{"formula": "monoclinic ZrO2", "sg": "No. 14", "case": "point defect Te_O, O site, CN = 4 (Zr), d_avg = 2.21 Å, M = 1 μB (q = +3), 0 μB (q = +2), metastable at q = +2", "xc": "DD-r²SCAN", "remark": "it has rearranged away from the named sites; one charge is never the lowest (negative U)", "mass-weighted displacement ΔQ between the charge states (+3/+2) [amu^½ Å]": 3.33, "largest displacement of an atom between the charge states (+3/+2) [Å]": 0.27}
{"formula": "Si(100)-(2×1), with one Br on each dimer atom", "case": "one impact of a neutral 5 eV H atom, incident along the normal, aimed at a point 0.1 Å from the highest Si atom, on a line that passes 0.77 Å from Br 2.1 Å above the top and 0.10 Å from Si at the top, slab at 0 K, at the moment of the greatest force on the projectile", "xc": "RPBE on r²SCAN geometries", "remark": "not checked against measurements; one trajectory, not a mean", "potential energy (relative to the slab at rest and the projectile far away) [eV]": 4.13}
{"formula": "NH3 adsorbed on bare amorphous InGaZnO4", "case": "coverage 0.86 per nm², intact", "xc": "ωB97M-V//r²SCAN+rVV10", "remark": "not checked against measurements; one small patch, and a learned potential made the glass", "adsorption energy (negative if bound) [eV]": -1.60}
{"formula": "silicon dangling bond with two Si neighbors and one O neighbor, near the interface of a HfO2/SiO2 bilayer on Si(001)", "case": "0.5 Å into the Si from interface 4, the lower (001) face of Si against SiO2, total charge 0, reaction: Si• + H2 → Si-H + H", "xc": "r²SCAN+rVV10", "remark": "one path at one site in one model; the released atom ends up bonded, not free; the same calculation in HSE06 missed its lab check", "forward barrier [eV]": 1.02}
{"formula": "reaction Ru(PhEt)(chd)* → Ru(cyclo[CH2CHCHCHCHCH])(PhEt)* + H* on Ru(0001) precovered with 5.0 H per nm²", "case": "1.59 nm² cell, PhEt: ethylbenzene, chd: 1,3-cyclohexadiene", "xc": "harmonic transition-state theory on RPBE//rev-vdW-DF2", "remark": "the search may have missed a lower arrangement of the layer; may be too fast, as any rise to the separated fragments isn't counted; the reactant is unbound in this method, so this means little", "log10 of the forward rate constant in s⁻¹ (200 °C)": 5.9, "log10 of the forward rate constant in s⁻¹ (300 °C)": 7.2, "log10 of the forward rate constant in s⁻¹ (400 °C)": 8.1}
{"formula": "Cl substituting for Si at the Σ5 (310)[001] symmetric tilt grain boundary in fluorite CoSi2", "case": "Si-site substitution, d = 0.2 Å from the GB plane, GB area per solute 0.89 nm²", "xc": "r2SCAN meta-GGA", "remark": "not checked against measurements", "segregation energy from a substitutional site in bulk CoSi2 (negative if bound) [eV]": -0.81}
{"formula": "T-phase (P4mm) PbTiO3 (001) layer between two grounded Pt (001) contacts", "case": "25 cation planes thick, ending in TiO2, fcc Pt strained to fit the film, abrupt single-domain model, planes counted from the interface that the polarization points away from", "xc": "r²SCAN+rVV10", "remark": "not checked against measurements", "out-of-plane polar cation-anion offset in cation plane 1 [Å]": 0.28, "out-of-plane polar cation-anion offset in cation plane 2 [Å]": 0.43, "out-of-plane polar cation-anion offset in cation plane 3 [Å]": 0.33, "out-of-plane polar cation-anion offset in cation plane 4 [Å]": 0.45, "out-of-plane polar cation-anion offset in cation plane 5 [Å]": 0.33, "out-of-plane polar cation-anion offset in cation plane 6 [Å]": 0.45}
{"formula": "polar orthorhombic (Pca21) HfO2 with Be on 3.12% of the cation sites and compensating vacancies on 1.56% of the O sites", "case": "(111) film at 0% biaxial strain, one quasi-random Hf31BeO63 cell", "xc": "DFT-LDA", "remark": "not checked against measurements", "mean static permittivity (at fixed strain)": 21.1, "static permittivity normal to the film (at fixed strain)": 21.8, "mean optical permittivity": 5.08, "static permittivity along the long axis a (at fixed strain)": 18.7, "static permittivity along b (at fixed strain)": 23.0, "static permittivity along the polar axis c (at fixed strain)": 21.4}
{"formula": "the reaction CH3CHNCH3* → CH3CNCH3* + H* on Al/Sc-terminated Al3Sc(111)", "xc": "optB88-vdW//rev-vdW-DF2", "remark": "not checked against measurements", "reaction energy (each species adsorbed separately) [eV]": -0.05}
{"formula": "zinc-blende GeSi", "case": "point defect Cu_Si", "xc": "r2SCAN meta-GGA", "remark": "the spin is unsure", "unpaired electrons (charge 0)": 1, "unpaired electrons (charge -1)": 0.0, "unpaired electrons (charge -2)": 1, "local moment on the Cu atom (charge -2, in its PAW sphere) [μB]": 0.14}
{"formula": "α-cristobalite SiO2(101) with 4.9 single silanols per nm²", "case": "Ga atom (in Cl3GaHHfO2; bonded to 2 O, and to 2 O of the surface) of the adsorbed product of the step Ga-O-H* + HfCl4 → Ga-O-HfCl3* + HCl (earlier: GaMe3 binds at O-H and loses Me as CH4, then H2O replaces the grafted group's Me with OH, releasing CH4 (twice)), coverage 0.61 per nm²", "xc": "r²SCAN+rVV10", "remark": "the product may have lower forms", "bond length Ga-O [Å]": 1.79, "shortest bond length Ga-O (to the surface) [Å]": 1.78, "longest bond length Ga-O (to the surface) [Å]": 2.08, "height above the adsorbate-free surface's top heavy atom [Å]": 0.8}
{"formula": "gaseous MgF⁻", "case": "singlet, anion of: magnesium monofluoride", "xc": "ωB97X-D3(BJ)", "Hirshfeld charge on the Mg atom [e]": -0.48, "Hirshfeld charge on the F atom [e]": -0.52}
{"formula": "SiMe3(NMe2) adsorbed on a free sheet of graphene", "case": "non-dissociative adsorption, θ = 0.77 nm⁻²", "xc": "r²SCAN+rVV10", "remark": "not checked against measurements", "adsorption energy (negative if bound) [eV]": -0.53}
{"formula": "alpha-Al2O3", "sg": "R-3c", "case": "Zr on Al's site, charge 0, spin 1/2, about C1 symmetry, nucleus: Zr with 6 O at 1.99 to 2.19 Å, part of the defect and with the most spin", "xc": "DD-PBE0 on HSE06 geometries", "remark": "hardly checked against measurements for such a metal; the orbital term is left out, and may be large; the isotropic part lacks core polarization", "axial ⁹¹Zr hyperfine coupling b (A∥ = a + 2b) [MHz]": 27.5}
{"formula": "interstitial Li atom in hydrogenated amorphous carbon (a-C:H) containing 36 at.% H", "case": "Fermi energy at midgap", "xc": "r2SCAN meta-GGA", "remark": "not checked against measurements; the glass is a bond-switching model; no lower charge was tried; charge or spin leaves the guest in some cells", "most stable charge state [e]": 0.00}
{"formula": "a-In-Ga-Zn-O (In:Ga:Zn = 3:1:2) containing an F_i defect", "case": "site occupied as fluoride at defect charge -1, F shared by two Zn cations 2.01 and 2.17 Å away, electron chemical potential at the CBM, ½F2 reference state", "xc": "HISS", "remark": "a learned potential made the glass; not checked against measurements; one site in one model", "formation energy (charge -1) [eV]": -3.50}
{"formula": "F2 adsorbed on bare Cu2O(111)", "case": "coverage 0.81 per nm², reacted: split into 2 × F (on Cu), 1 F-F bond opened", "xc": "r²SCAN+rVV10", "remark": "the gap nearly closes, so it's sensitive to the cell and method; distant slab atoms move, so it may depend on the cell's size; the surface is metastable, as it has a lower form", "net Bader charge on the adsorbate's original atoms [e]": -1.40, "vacuum level shift on adsorption [eV]": 0.71, "magnitude of the adsorbate's Hirshfeld spin moment [μB]": 0.08}
{"formula": "isolated neutral Co–Xe atom pair", "case": "lowest-energy spin-unrestricted solution found", "xc": "scalar-relativistic PBE0", "remark": "unlike r2SCAN's", "net number of unpaired spins (0.35 Å apart)": 3}
{"formula": "gaseous AlMe3", "case": "name: trimethylaluminium (TMA)", "xc": "ωB97M-V without VV10//ωB97X-D3(BJ)", "dipole moment [D]": 0.03}
{"formula": "orthorhombic NiSc3C4", "sg": "No. 71", "case": "r2SCAN-relaxed structure, a < b < c", "xc": "HSE06 + Boltzmann transport with a constant relaxation time", "remark": "the same calculation in r2SCAN missed its lab check on Hall coefficients for a constant mean free path; the mean Hall coefficient's sign depends on the scattering that is assumed; so anisotropic that a polycrystal's value can lie far from the mean", "ordinary weak-field Hall coefficient at 295 K (negative if electron-like) (field along a) [×10⁻¹⁰ m³/C]": 34.7, "ordinary weak-field Hall coefficient at 295 K (negative if electron-like) (field along b) [×10⁻¹⁰ m³/C]": 3.27, "ordinary weak-field Hall coefficient at 295 K (negative if electron-like) (field along c) [×10⁻¹⁰ m³/C]": 7.28, "ordinary weak-field Hall coefficient at 295 K (negative if electron-like) (averaged over directions) [×10⁻¹⁰ m³/C]": 15.1}
{"formula": "zinc-blende GaAs", "sg": "F-43m", "case": "Sb on Ga's site", "xc": "r²SCAN with HSE06 band edges", "remark": "unreliable, as a larger cell changes the relaxation energy greatly", "mean phonon energy (electron capture at charge +2) [meV]": 23}
{"formula": "Ti(OMe)4 adsorbed on bare anatase TiO2(101)", "case": "non-dissociative adsorption, θ = 0.86 nm⁻²", "xc": "r²SCAN+rVV10", "shortest bond from adsorbate Ti to surface O [Å]": 2.10, "shortest bond from adsorbate O to surface Ti [Å]": 2.04, "largest change in Ti-O bond length on adsorption [Å]": 0.151, "largest change in C-O bond length on adsorption [Å]": 0.021}
{"formula": "Gd-substituted wurtzite GaN (16.7% cation-site substitution)", "case": "(0001) film, εxx = εyy = -3%, single SQS cell (Ga40Gd8N48)", "xc": "DFT (PBEsol)", "remark": "not checked against measurements", "lattice constant a [Å]": 3.194, "lattice constant c [Å]": 5.395}
{"formula": "gas-phase ion-pair formation e⁻ + BHMeCl → BHMe⁺ + Cl⁻ + e⁻", "xc": "CCSD(T)//ωB97X-D3(BJ)", "remark": "not checked against measurements", "thermochemical threshold energy at 0 K [eV]": 8.78}